DFT results

[rev-vdW-DF2] triclinic CdHgZnS₃ (P1, no. 1), gallium dopant on a zinc site, on 1 of 4 sublattice sites: lattice constant a = 4.088 Å, lattice constant b = 6.495 Å, lattice constant c = 10.19 Å, mean distance from the doped site to its 4 nearest neighbours = 2.341 Å, change in volume per atom = -0.372 %
[DFT (LDA)] hexagonal Ca₃Sb₂P (P6₃, no. 173): energy of formation = -0.99 eV/atom
[DFT-r2SCAN] CaY3Ni8 (Cm): density of states within about 0.4 eV of the Fermi level = 0.758 states/eV per atom
[DFT-PBEsol] Ba9In4 (P-1), neutral In vacancy, 26-atom cell, In-rich: defect formation energy = 1.22 eV
[DFT-PBEsol] trigonal Sn₂Ge₃C (P3m1, no. 156), nitrogen dopant on a carbon site, on 1 of 4 sublattice sites: density of states within about 0.4 eV of the Fermi level = 0.189 states/eV per atom
[DFT-PBEsol] PtPd3Ni4 (I4/mmm), (100) surface, 5.7 Å film: work function = 5.13 eV
[DFT-r2SCAN] In3Al3As4Sb2 (Cm), neutral O interstitial, 36-atom cell: largest shift of a host atom = 0.480 Å
[optPBE-vdW] orthorhombic Ca₂Pt₄GaSi₃ (C222, no. 21), indium dopant on a silicon site (5-fold site), on 1 of 9 sublattice sites: density of states within about 0.4 eV of the Fermi level = 0.432 states/eV per atom
[DFT-PBEsol] tetragonal Mn₂Au₉Ag (P4/mmm, no. 123), neutral hydrogen interstitial, 24-atom cell, chemical potentials of the pure elements (remark: not the ground state): defect formation energy = 0.75 eV
[PET-OMat-S (machine-learned potential)] rhombohedral RhCoPt₂ (R3̄m, no. 166): lowest optical phonon at the zone centre (negative if imaginary) = 59.74 cm⁻¹
[DFT-PBEsol] EuIn4, (110) film, about 9 Å thick, with Mg for the outermost In (remark: doubtful): density of states within about 0.2 eV of the Fermi level = 0.727 states/eV per atom
[DFT (LDA)] high-temperature tetragonal NbPO₅, vanadium dopant on a niobium site, on 1 of 4 sublattice sites (remark: doubtful: it includes the strain energy of another functional's geometry): substitution energy = 2.30 eV
[DFT-PBEsol] monoclinic MgSiPAs (010) (Cc, no. 9), 12.4 Å thin film: surface energy = 0.80 J/m2
[DFT-PBEsol] tetragonal SrPdZnGe₂ (I4̄m2, no. 119), platinum dopant on a palladium site, on 1 of 5 sublattice sites: substitution energy = -0.07 eV
[DFT-r2SCAN] tetragonal MgTi₂Nb (110) (P4/mmm, no. 123), 7.0 Å thin film: density of states within about 0.2 eV of the Fermi level = 1.497 states/eV per atom
[DFT (LDA)] monoclinic InGa₂Al₂Sb₅ (Cm, no. 8), silicon dopant on a gallium site (site 1 of 2), on 1 of 6 sublattice sites (remark: doubtful: it includes the strain energy of another functional's geometry): substitution energy = 1.12 eV
[DFT-r2SCAN] triclinic SrCa₃Rh (P1̄, no. 2), neutral calcium vacancy (10-fold site), simulation box of 30 atoms (remark: doubtful: a label or description may not fit the structure that was computed): mean outward shift of the defect site's first shell of neighbours = 0.408 Å
[EAM (force field)] tetragonal W₅Mo₄ (I4/mmm, no. 139): volume = 15.8 Å³/atom
[DFT-PBEsol] tetragonal SrBe₂N₂ (100) (I4/mcm, no. 140), 5.6 Å thin film: electron affinity = 3.00 eV
[DFT-PBEsol] hexagonal Hf₃Co₂Zn₃ (101̄0) (P6̄2m, no. 189), 11.6 Å thin film: surface energy = 2.44 J/m2
[DFT-PBEsol] rhombohedral Al₄NP₃ (112̄0) (R3m, no. 160), 3.7 Å thin film: electron affinity = 3.70 eV
[DFT-HSE06] hexagonal Ti₄GeC₂P (P6̄m2, no. 187), neutral phosphorus antisite on the germanium site, simulation box of 32 atoms: density of states within about 0.4 eV of the Fermi level = 0.328 states/eV per atom
[DFT-r2SCAN] LaSc5Zn4 (P4/mmm), (101) surface, 13.1 Å film: mean distance to the nearest neighbour = 2.887 Å, distance between the film's outermost nuclei = 12.25 Å, shortest distance between two atoms = 2.754 Å
[rSCAN] trigonal AlGaN₂ (112̄0) (P3m1, no. 156), 6.3 Å thin film: ionization energy = 6.10 eV